La2MnO4 (space group P42/ncm) by r²SCAN+U => maximum local moment m_max 4.02 μ_B, μ0M 0.00 T, energetic preference for ferromagnetism over the lowest-lying alternative ordering -63 meV per magnetic atom